Calculated properties

Compound & Space group & System & Theory & Remark & Result \\
\hline
wurtzite-phase AlN(0001) layer between two iridium (111) contacts held at the same potential & - & 8 cation planes thick, fcc Ir strained to fit the film, abrupt single-domain model, at the interface that the polarization points away from & r2SCAN+rVV10 & not checked against measurements & vertical distance between the outermost film cations and the electrode's surface plane 2.64 Å; first-layer buckling of the electrode 0.15 Å; Q$_{Bader}$/A of the electrode's nearer half 1.87 e/nm²; average Bader charge of the film's outermost N atoms -1.99 e; greatest out-of-plane protrusion of the film's N atoms past its interfacial cation layer 0.54 Å \\
amorphous HfO$_{2}$ (6.7 F nm⁻²) & - & reaction Hf* + F* + H(Me2amd)(g) → Hf(Me2amd)* + HF(g) (Me2amd = N,N'-dimethylacetamidinate) at a top Hf atom (originally bonded to 5 F and 1 O), surface area of 1.19 nm² per cell & ωB97M-V//r2SCAN+rVV10 & not checked against measurements; one patch of a glass that a learned potential made; the surface is metastable, as it has a lower form & ΔE$_{rxn}$ for the ligand-uptake step -0.06 eV \\
diamond cubic Si & Fd-3m & Au on Si's site next to interstitial H, net spin 1 μB at charge +1 and 2 μB at charge 0 & HISS & the spin is unsure; from an extrapolated curve; such barriers missed their lab check, and real ones can be far lower & hole capture barrier E$_{b}$ (classical, CCD, initial charge state q = 0) 0.09 eV \\
beta-Si$_{3}$N$_{4}$ & P6$_{3}$/m & vacancy–oxygen defect pair ($\mathrm{V_{N}}$–$\mathrm{O_{N}}$), charge +1, spin 1/2, on the N site with 3 Si at a mean 1.73 Å and the N site with 3 Si at a mean 1.74 Å, about Cs symmetry, nucleus: N with 3 Si at 1.72 to 1.74 Å, 3.52 Å from the atom with the most spin, mean of 2 alike & DD-PBE0 on HSE06 geometries & this charge is never the stable one & ¹⁴N Fermi contact hyperfine constant 9.86 MHz; ¹⁴N anisotropic hyperfine constant b (A∥ = a + 2b) 2.04 MHz; ¹⁴N quadrupole coupling constant e²qQ/h -2.33 MHz; site spin magnetisation (Voronoi-cell integration) 0.039 electrons \\
wurtzite AlN & - & nitrogen vacancy ($\mathrm{V_{N}}$), net magnetization 0 μB (q = -1), 1 μB (q = -2) & HSE & the spin is unsure; a lower electronic state was found; such values missed their lab check & FWHM at 0 K of the luminescence from hole capture by a centre of charge -2 0.47 eV \\
(111)-oriented TiN with O on every N site of the next growth layer and H attached to one of every three such O atoms & - & surface O atom (bonded to 3 Ti, and to Hf of the adsorbate; 0.2 Å above the adsorbate-free surface's top heavy atom) beside intact adsorbed HfBr4, adsorbed at an areal density of 1.08/nm² & PBEsol ΔSCF on r2SCAN+rVV10 geometries & its lab check passed, but had no case like this; an idealized termination & O 1s core-level binding energy relative to E$_{F}$ (calibrated against one experimental peak) 531.44 eV \\
Cu & Fm-3m & freestanding 1.07 nm (100) film, 6-atomic-layer-thick film & r²SCAN & - & geometry-optimised interlayer separation (layers 1 and 2 from the top) 1.742 Å; geometry-optimised interlayer separation (layers 2 and 3 from the top) 1.808 Å; geometry-optimised interlayer separation (layers 3 and 4 from the top) 1.806 Å \\
HfZrO$_{4}$ & Pc & hydrogen–carbon defect pair ($\mathrm{H_{i}}$–$\mathrm{C_{O}}$), polar orthorhombic phase, Hf and Zr in alternate (001) planes, charge -1, at a 4-fold site of O, C1 symmetry, local vibrational mode: the 3rd highest of 3 & HSE06 at r2SCAN's lattice & its lab check passed, but had no case like this; may lie within the host's longitudinal optical band & harmonic vibrational frequency 790 cm^-1 \\
HCl* → Cl* + H* on Al-terminated Al$_{3}$Ta(110) & - & - & harmonic transition-state theory on RPBE//rev-vdW-DF2 & - & base-10 logarithm of the forward reaction rate constant in s⁻¹ at 200 °C 10.4; base-10 logarithm of the forward reaction rate constant in s⁻¹ at 300 °C 10.7; base-10 logarithm of the forward reaction rate constant in s⁻¹ at 400 °C 10.9; base-10 logarithm of the reactive sticking coefficient at 300 °C -2.9 \\
the aqueous equilibrium [Cu(H2O)6]²⁺ + C3H3N2⁻ ⇌ [Cu(C3H4N2)(OH)(H2O)3]⁺ + 2 H2O & - & ligand, in any protonation state: imidazole & r2SCAN-D4/SMD//B3LYP-D4 with no outer waters & the same calculation in ωB97M-V/SMD missed its lab check; the method's mean absolute error on like measurements is 8.8 log units & base-10 logarithm of the binding constant K at 25 °C 20.5 \\
bare tungsten(110) & - & Mo(CO)6 adsorbed on a full inhibitor layer of 2,2,6,6-tetramethyl-3,5-heptanedione (enol) (bound by Hthd → C11H19O2* + ½ H2; 1.3 per nm²), less one molecule per cell,, A = 1.48 nm² per cell & r2SCAN+rVV10 & not checked against measurements; the adsorbed molecule has taken so much charge that it has all but reacted & adsorption energy for molecular (undissociated) adsorption, negative if favourable -5.75 eV \\
OH-terminated α-cristobalite SiO$_{2}$(101) with 4.9 single Si-OH groups per nm² & - & band of the O-H stretch of hydrogen-bonded OH bonded to Si (the higher in wavenumber of 2 such; one mode per cell) at the reacting site after the step O-SiH2I* + H2O → O-SiH2(OH)* + HI (earlier: SiH2I2 binds at O-H and loses I as HI), in-plane cell area of 1.6 nm² & GGA-PBEsol & not checked against measurements; the product may have lower forms & IR intensity per cell with the field normal to the surface 160 km/mol \\
saddle point for the gas-phase ZrCl$_{4}$ + SiH$_{4}$ → Zr(SiH$_{3}$)Cl$_{3}$ + HCl silylation reaction & - & singlet pathway & ωB97X-D3(BJ) & - & breaking Zr–Cl bond length 2.68 Å; Mayer bond order of the scissile zirconium–chlorine bond 0.48; breaking H–Si bond length 2.09 Å; Mayer bond order of the scissile hydrogen–silicon bond 0.16; length of the developing zirconium–silicon bond 2.78 Å; Mayer bond order of the forming Zr-Si bond 0.79 \\
zinc-blende InAs & F-43m & Zn on In's site, charge -1, no free-carrier scattering & PBEsol (partly with r2SCAN force constants) + T-matrix and Boltzmann transport & the same calculation in r2SCAN missed its lab check on dopants that give free carriers; the defect's scattering is probably a little low; the change in the bonds probably reaches beyond the atoms calculated; the host's gap nearly or wholly closes in this functional & lattice thermal conductivity (LTC) with 1 × 10^17 defects/cm^3 at T = 300 K 20.8 W/m-K; κ$_{L}$ at 300 K with 1 × 10¹⁸ defects/cm³ 20.8 W/m-K; phonon thermal conductivity at 300 K and a defect density of 1 × 10¹⁹ cm⁻³ 20.3 W/m-K; phonon thermal conductivity at 300 K and a defect density of 1 × 10²⁰ cm⁻³ 17.5 W/m-K; lattice thermal conductivity κ$_{L}$ (300 K, 1e21 defects/cm³) 10.5 W/m-K \\
peroxo defect of charge +2 arising from hole self-trapping in noncrystalline In-Zn oxide (In:Zn molar ratio 5:1) & - & on atoms within a few Å of an O site at the top of the valence band, originally bonded to Zn at 1.97 Å, Zn at 1.98 Å, In at 2.18 Å, Zn at 2.19 Å, In at 2.61 Å, Fermi level at the conduction band minimum, against the perfect film & HSE & a learned potential made the glass; not checked against measurements, and a related check on crystals missed; one site in one model & formation energy in charge state +2 1.84 eV \\
two-atom system of uncharged Br and Nb in free space & - & zero of energy at infinitely separated atoms, lowest electronic state obtained & scalar-relativistic LDA & not checked against measurements & potential energy of interaction with the atoms 2.2 Å apart -4.402 eV \\
electron-induced dipolar dissociation of gaseous GeF$_{3}$Cl into Cl⁻ and GeF$_{3}$⁺ & - & - & PBE0-D3(BJ)//ωB97X-D3(BJ) & not checked against measurements & E$_{th}$ (thermochemical, 0 K) 10.56 eV \\
Mn at the Σ9 (221)[1-10] symmetric tilt grain boundary in fcc Ir & - & substituting for Ir, 4.51 solute atoms per nm² & r2SCAN + Landauer transport & this method missed its lab check on pure metals' clean boundaries; what a magnetic solute adds depends strongly on the functional; may not be converged & spin-up specific resistance 1.53 fΩ m²; spin-down resistance-area product 1.94 fΩ m² \\
gas-phase ion-pair formation e⁻ + Si(OtBu)2 → Si(OtBu)⁺ + OtBu⁻ + e⁻ & - & - & ωB97M-V//ωB97X-D3(BJ) & not checked against measurements & E$_{th}$ (thermochemical, 0 K) 8.76 eV \\
bare a-Al$_{2}$O$_{3}$ & - & tetrakis(dimethylamido)hafnium adsorbed on a full inhibitor layer of (dimethylamino)trimethylsilane (bound by SiMe3(NMe2) → SiC4H12N* + CH3*; 0.9 per nm²), A = 1.11 nm² per cell & HSE06-D3(BJ)//r2SCAN+rVV10 & not checked against measurements; one patch of a glass that a learned potential made & adsorption energy for molecular (undissociated) adsorption, negative if favourable -1.30 eV \\
amorphous WO$_{3}$ with an OH density of 4.1 nm⁻², as a model of native W oxide & - & reaction O-H* + MoF6 → O-MoF5* + HF, 1.46 nm² periodic slab, gas held at 10 Pa & transition-state theory on rev-vdW-DF2//r2SCAN+rVV10 & this method missed its lab check on sticking probabilities; an upper limit; one patch of a glass that a learned potential made; with estimated vibrations & Arrhenius activation energy of the reaction from the adsorbed state at 250 °C 0.85 eV; base-10 logarithm of the unimolecular rate constant from the adsorbed state in s⁻¹ at 250 °C 2.6; decadic logarithm of the reaction probability per incident molecule at 250 °C -10.1 \\
scission of NiCl* into Ni* and Cl* on a NiAl(110) surface exposing both Al and Ni & - & - & RPBE//rev-vdW-DF2 & the top lies below the separated reactants or products & activation energy (E$_{a}$) relative to the adsorbed reactant state 0.50 eV \\
bare ruthenium(10-10) & - & MoO2Cl2 adsorbed, A = 0.92 nm² per cell & r2SCAN+rVV10 & r2SCAN+rVV10's magnetism here may be an artefact & adsorption energy for molecular (undissociated) adsorption, negative if favourable -4.79 eV \\
tetragonal SnO & - & platinum-on-tin substitution ($\mathrm{Pt_{Sn}}$), using elemental reference phases for the atomic chemical potentials & HSE & an unsure finite-size correction; a hybrid suits this metal reservoir poorly; not checked against measurements & formation energy (E$_{F}$ = E$_{g}$/2) 2.31 eV; stable charge state q at midgap E$_{F}$ 0.00 e; energy of formation for net charge 0 with the electron chemical potential at the VBM 2.31 eV \\
gaseous ZrCl⁻ & - & triplet, anion of: zirconium monochloride & ωB97M-V//ωB97X-D3(BJ) & the singlet is spin-contaminated, so the true gap is probably about twice this & S–T gap E$_{singlet}$ − E$_{triplet}$ (without ZPVE) 0.30 eV \\
amorphous InGaO_x (In/Ga = 3/1) & - & O atom (bonded to 3 In and 1 Ga at 2.00 to 2.22 Å), melt-quench model no. 4, without defects & r2SCAN with semicore states & such values missed their lab check; a learned potential made the glass & ¹⁷O quadrupole coupling C_Q (eQV_zz/h) 2.95 MHz \\
gas-phase dissociation Pt(allyl)2 → Pt(allyl) + allyl & - & - & B2GP-PLYP-D3(BJ)//ωB97X-D3(BJ) & not checked against measurements & bond cleavage energy at 0 K 4.18 eV \\
cubic SrTiO$_{3}$ & Pm-3m & tungsten-on-titanium substitution ($\mathrm{W_{Ti}}$) & r²SCAN & - & QTAIM charge of the W atom with the defect in the +2 charge state 3.15 e \\
wurtzite AlN with B on 8.33% of the cation sites and Lu on 8.33% of the cation sites & - & stress-free, one quasi-random Al40B4Lu4N48 cell, single domain & r²SCAN & not checked against measurements & piezoelectric modulus e$_{33}$ 1.54 C/m²; piezoelectric modulus e$_{31}$ -0.47 C/m²; piezoelectric modulus e$_{15}$ -0.24 C/m²; e$_{31}$,eff of a substrate-clamped thin film -1.01 C/m² \\
amorphous As2Se3 & - & reaction As-As + H2O → As-OH + H-As of one molecule with one As-As bond, at one 2.57 Å bond picked as typical, with the attacked As bonded to 2 Se and 1 As, and the leaving As to 2 Se and 1 As at angles of 96° and 97° to the bond, in the product & r2SCAN+rVV10 & a learned potential made the glass & separation between the attacked As and the departing As 4.77 Å; As···O separation of the attacked centre and the guest molecule's O 1.79 Å; internuclear distance r from the transferred H to the O of the attacking molecule 2.26 Å; distance of the transferred hydrogen atom from the leaving arsenic atom 1.54 Å \\
P42/nmc tetragonal HfO$_{2}$, Ba on 3.12% of cation sites, compensating O vacancies on 1.56% of O sites & - & fully relaxed, single Hf$_{31}$BaO$_{63}$ SQS & GGA-PBEsol & the same calculation in r2SCAN+rVV10 missed its lab check; the tetragonal cell is distorted, and is tetragonal only on average & ε$_{r}$^S (static, mean) 36.1; lowest principal clamped static permittivity ε^S 28.3; intermediate principal component of the static permittivity tensor (clamped) 33.5; largest principal static dielectric constant at fixed strain 46.4 \\
O vacancy with added 2 H near the interface of amorphous SiO$_{2}$ on amorphous InGaZnO$_{4}$ (model 2) & - & distance from interface 1 into the amorphous InGaZnO$_{4}$: 2.3 Å & HISS & one site in one model; a metastable level in HSE06; the glass itself may hold the carrier; the same calculation in HSE06 missed its lab check & thermodynamic transition level ε(+1/0) relative to the valence band maximum of amorphous InGaZnO$_{4}$ 2.67 eV \\